Calculated properties

[r²SCAN] NiFe₃ (P4/mmm, #123): total magnetic moment per atom = 2.32 Bohr magnetons per atom